Formula; Case; Theory; Remark; Result
thermal ALD Ru from Ru(p-cymene)(chd) with successive O3 and H2 exposures on Ru(10-15); doses: 10 Pa for 2 s then 100 Pa for 10 s then 100 Pa for 10 s, with 5 s purges, chd: 1,3-cyclohexadiene, cymene: p-cymene; a mean-field microkinetic model on rev-vdW-DF2 (worse than guessing on published processes); "this model missed its lab check; every site acts as a step edge in the model; the precursor already loosens a ligand as it lands; the model has no sink for the precursor's carbon, so any that stays limits growth; the precursor may go on decomposing, so the real window may end far lower; the film may be impure; by-products leave only because the model's crowding weakens their binding; the window has gaps"; lower limit of the ALD temperature window (scanned from 50 to 400 °C) 150 °C
thermal MoF5/SiH2I2 ALD of MoSi2 on tetragonal MoSi2(110) with Mo/Si termination; doses: 10 Pa for 2 s then 100 Pa for 10 s, with 5 s purges; a mean-field microkinetic model on RPBE//rev-vdW-DF2 (worse than guessing on published processes); "this model missed its lab check; growth from the precursor alone may be false; some by-products' volatility is assumed; the window has gaps; a dose's limit may be the assumed depth at some temperatures"; "lower limit of the ALD temperature window (scanned from 50 to 400 °C) 150 °C; upper temperature limit of the ALD window (scanned from 50 to 400 °C) 400 °C"
thermal ALD of Cu on Cu(111) using Cu(acac)2 and HCOOH; doses: 10 Pa for 2 s then 100 Pa for 10 s, with 5 s purges, acac: acetylacetonate; a mean-field microkinetic model on rev-vdW-DF2 (worse than guessing on published processes); "this model missed its lab check; the precursor already loosens a ligand as it lands; the model has no sink for the precursor's carbon, so any that stays limits growth; the precursor may go on decomposing, so the real window may end far lower; the film may be impure"; lower limit of the ALD temperature window (scanned from 50 to 400 °C) 50 °C
plasma-free ALD of Pt onto Pt(111) from (η5-C5H5)Pt(CH3)3 and H2, dosed in that order; doses: 10 Pa for 2 s then 100 Pa for 10 s, with 5 s purges; a mean-field microkinetic model on rev-vdW-DF2 (worse than guessing on published processes); "this model missed its lab check; the precursor already loosens a ligand as it lands; the model has no sink for the precursor's carbon, so any that stays limits growth; the precursor may go on decomposing, so the real window may end far lower; the film may be impure; the window has gaps"; lower limit of the ALD temperature window (scanned from 50 to 400 °C) 50 °C
thermal atomic layer deposition of Ir on Ir(111) from Ir(CH2CHCH2)(CO)3 and O3, with Ir(CH2CHCH2)(CO)3 dosed first; doses: 10 Pa for 2 s then 100 Pa for 10 s, with 5 s purges; a mean-field microkinetic model on optB88-vdW//rev-vdW-DF2 (worse than guessing on published processes); "this model missed its lab check; the model has no sink for the precursor's carbon, so any that stays limits growth; saturation is unsure, as dense layers rebuild the surface; the window has gaps"; lower limit of the ALD temperature window (scanned from 50 to 400 °C) 50 °C
thermal ALD of Ni on Ni(111) from Ni(acac)2, then O2, then CH3OH; doses: 10 Pa for 2 s then 100 Pa for 10 s then 100 Pa for 10 s, with 5 s purges, acac: acetylacetonate; a mean-field microkinetic model on rev-vdW-DF2 (worse than guessing on published processes); "this model missed its lab check; may miss an oxide, with no Hubbard U; the model has no sink for the precursor's carbon, so any that stays limits growth; saturation is unsure, as dense layers rebuild the surface; rests on which adsorbates are assumed to crowd each other; the precursor may go on decomposing, so the real window may end far lower; the film may be impure; the window has gaps"; lower limit of the ALD temperature window (scanned from 50 to 400 °C) 150 °C
three-step thermal ALD of Rh on the Rh(100) surface with sequential [RhCl(CO)2]2, O2 and H2 exposures; doses: 10 Pa for 2 s then 100 Pa for 10 s then 100 Pa for 10 s, with 5 s purges; a mean-field microkinetic model on rev-vdW-DF2 (worse than guessing on published processes); "this model missed its lab check; the model has no sink for the precursor's carbon, so any that stays limits growth; saturation is unsure, as dense layers rebuild the surface; the film may be impure; by-products leave only because the model's crowding weakens their binding"; lower limit of the ALD temperature window (scanned from 50 to 400 °C) 50 °C